{"formula": "SnSi2C3", "sg": "P3m1", "case": "neutral vacancy on the Sn sublattice (site 2 of 2), 36-atom supercell, elemental reference states", "xc": "PBE", "E_form [eV]": 4.57}
{"formula": "In5AlP2As4", "sg": "Pm", "case": "neutral antisite As on the P sublattice (next to 2 Al and 2 In), 24-atom supercell, elemental reference states", "xc": "PBE+D3(BJ)", "remark": "doubtful: it includes the strain energy of another functional's geometry", "E_form [eV]": 0.04}
{"formula": "GeSiO4", "sg": "P2/c", "case": "neutral vacancy on the Ge sublattice, 24-atom supercell, elemental reference states", "xc": "MACE-MPA-0 (machine-learned potential)", "E_form [eV]": 9.71}
{"formula": "CdPtF6", "sg": "R-3", "case": "neutral native Cd interstitial, 32-atom supercell, elemental reference states", "xc": "PBE", "E_form [eV]": -0.20}
{"formula": "rocksalt barium monotelluride", "case": "neutral vacancy on the Ba sublattice, 32-atom supercell, Te-rich conditions", "xc": "AM05", "remark": "doubtful: it includes the strain energy of another functional's geometry", "E_form [eV]": 2.32}
{"formula": "ZrSSe", "case": "neutral vacancy on the S sublattice (site 2 of 3) in a sheet, 24-atom supercell, elemental reference states", "xc": "MACE-MPA-0 (machine-learned potential)", "E_form [eV]": 2.28}
{"formula": "TaWTe4", "sg": "P-6m2", "case": "neutral vacancy on the W sublattice, 24-atom supercell, elemental reference states", "xc": "r²SCAN+rVV10", "remark": "doubtful: it includes the strain energy of another functional's geometry", "E_form [eV]": 2.48}
{"formula": "In2GaAlP4", "sg": "R3m", "case": "neutral vacancy on the P sublattice (next to 1 Ga and 3 In), 32-atom supercell, elemental reference states", "xc": "r2SCAN", "remark": "doubtful: it includes the strain energy of another functional's geometry", "E_form [eV]": 2.85}